Computed values

Cu2O(100) (native Cu oxide model, 5.6 bridging OH/nm²) vs. a-SiO2 (4.1 OH/nm²), initial uptake of tetraisopropoxohafnium with no inhibitor, 10 Pa precursor partial pressure by transition-state theory on r2SCAN+rVV10 (no better than guessing on published processes) (remark: this method missed its lab check on sticking probabilities; first steps on ideal surfaces, not a film's selectivity; one patch of a glass that a learned potential made; the slab has a lower form; this approach missed its lab check on selectivity) -> log10(rate on oxidised Cu / rate on SiO2) at 150 °C 0.0, log10(rate on oxidised Cu / rate on SiO2) at 250 °C 0.0, log10(rate on oxidised Cu / rate on SiO2) at 350 °C 0.0